First-principles data

fcc Ru(311), d<sub>slab</sub> = 11.5 Å
functional: GGA-PBE
average nearest-neighbor distance: 2.610 Å
film thickness measured between the outermost atomic centers: 10.02 Å
shortest interatomic distance d<sub>min</sub>: 2.558 Å

potassium chloride KCl, (001) face, d<sub>slab</sub> = 9.3 Å
functional: GGA-PBEsol
average nearest-neighbor distance: 3.100 Å
film thickness measured between the outermost atomic centers: 6.246 Å
shortest interatomic distance d<sub>min</sub>: 3.088 Å

cadmium tin oxide CdSnO<sub>3</sub> [Pnma, #62], (001) face, d<sub>slab</sub> = 11.0 Å
functional: GGA-PBEsol
average nearest-neighbor distance: 2.089 Å
film thickness measured between the outermost atomic centers: 9.982 Å
shortest interatomic distance d<sub>min</sub>: 1.983 Å

orthorhombic PtSi(010) [Pnma, #62], d<sub>slab</sub> = 3.6 Å
functional: GGA-PBE
average nearest-neighbor distance: 2.457 Å
film thickness measured between the outermost atomic centers: 2.677 Å
shortest interatomic distance d<sub>min</sub>: 2.457 Å

zinc sulfide ZnS, (10-10) thin film, thickness ~10 Å, Te replacing the outermost S atoms
functional: GGA-PBE
average nearest-neighbor distance: 2.375 Å
height difference Δz between the highest and lowest atoms: 9.174 Å
distance from a substituted site to the nearest host atom in the film: 2.520 Å

Sn<sub>2</sub>Sb<sub>2</sub>SeTe<sub>4</sub>(010) [Cm, #8], d<sub>slab</sub> = 9.1 Å
functional: GGA-PBEsol
average nearest-neighbor distance: 2.861 Å
film thickness measured between the outermost atomic centers: 6.624 Å
shortest interatomic distance d<sub>min</sub>: 2.673 Å

Hf2PtNiSn2 [R3m], (11-20) surface, 6.6 Å film
functional: GGA-PBEsol
average nearest-neighbor distance: 2.591 Å
film thickness measured between the outermost atomic centers: 4.852 Å
shortest interatomic distance d<sub>min</sub>: 2.519 Å

MgZn<sub>2</sub>S<sub>2</sub>Se(11-20) [P3m1, #156], d<sub>slab</sub> = 7.9 Å
functional: GGA-PBE
average nearest-neighbor distance: 2.351 Å
film thickness measured between the outermost atomic centers: 6.774 Å
shortest interatomic distance d<sub>min</sub>: 2.275 Å

calcium magnesium silicide CaMgSi [Pnma, #62], (010) face, d<sub>slab</sub> = 4.4 Å
functional: GGA-PBEsol
average nearest-neighbor distance: 2.712 Å
film thickness measured between the outermost atomic centers: 2.196 Å
shortest interatomic distance d<sub>min</sub>: 2.627 Å

manganese cobalt nickel phosphide Mn<sub>2</sub>CoNiP<sub>2</sub> [P2<sub>1</sub>/m, #11], (010) face, d<sub>slab</sub> = 5.1 Å
functional: GGA-PBEsol
average nearest-neighbor distance: 2.218 Å
film thickness measured between the outermost atomic centers: 3.594 Å
shortest interatomic distance d<sub>min</sub>: 2.111 Å

rocksalt AlN(110), d<sub>slab</sub> = 21.5 Å
functional: r²SCAN
average nearest-neighbor distance: 1.983 Å
film thickness measured between the outermost atomic centers: 19.89 Å
shortest interatomic distance d<sub>min</sub>: 1.914 Å

titanium selenide TiSe [Pnma, #62], (100) face, d<sub>slab</sub> = 6.4 Å
functional: GGA-PBEsol
remark: doubtful: the cells may differ in a second way, such as a distortion that only some of them made, so their differences needn't come from the stated change
average nearest-neighbor distance: 2.483 Å
film thickness measured between the outermost atomic centers: 6.649 Å
shortest interatomic distance d<sub>min</sub>: 2.444 Å